Computed values

Task: estimate the GFN1-xTB (tight binding) result for Si7C6Ge (space group R3m) (at 1 GPa).
Answer: volume 12.9 Å³/atom